[PET-OMat-S (machine-learned potential)] hexagonal LaIrNi (P6̄m2): formation energy = -0.5 eV per atom
[r2SCAN] monoclinic Zn₄SnGeO₈ (C2/m): formation energy = -1.6 eV per atom